PET-OMat-S (machine-learned potential) predicts that TaMnIrNi [No. 47] has a bulk modulus B0 of 193 GPa.
MACE-MPA-0 (machine-learned potential) predicts that Pt4Pd4Ga [I4/mmm] (on the lattice of Pt4Ni4Ga) has a bulk modulus B0 of 405 GPa.
vdW-DF-cx predicts that Ta2Mn [No. 139] has a bulk modulus B0 of 250 GPa.
HSEsol predicts that MoRu2Zn [Fm-3m] has a bulk modulus B0 of 293 GPa.
PET-MAD-S 1.6 (machine-learned potential) gives MgZn3Se2Te2 [No. 35] a bulk modulus B0 of 49 GPa.
PET-OMat-S (machine-learned potential) gives CsGeBi [No. 186] a bulk modulus B0 of 17 GPa.
DFT-PBEsol predicts that NiHf [No. 221] (cell parameters taken from NiTi) has a bulk modulus B0 of 318 GPa.
DFT-PBEsol gives Rb2NaTa3O9 [P-3m1] (on the lattice of K2NaTa3O9) a bulk modulus B0 of 221 GPa.
PET-OMat-S (machine-learned potential) predicts that Zr5Al2Ge3 [No. 166] has a bulk modulus B0 of 91 GPa.
SevenNet-l3i5 (machine-learned potential) gives Gd3Pt2AuIn3 [No. 189] a bulk modulus B0 of 88 GPa.
MACE-MPA-0 (machine-learned potential) gives Y3Sb2Te [No. 164] a bulk modulus B0 of 57 GPa.
DFT-r2SCAN gives Rb2Cd2SbBi [No. 99] (cell parameters taken from Rb2Cd2AsBi) a bulk modulus B0 of 32 GPa.
DFT-PBEsol gives BaPbUCoO6 [No. 129] a bulk modulus B0 of 115 GPa.
PET-OMat-S (machine-learned potential) gives HgZn5S4Te2 [No. 146] a bulk modulus B0 of 55 GPa.
r²SCAN+rVV10 gives NiOBr [Pmmn] (on the lattice of TiOBr) a bulk modulus B0 of 21 GPa.
DFT-PBEsol gives CaLiGe [No. 194] a bulk modulus B0 of 41 GPa.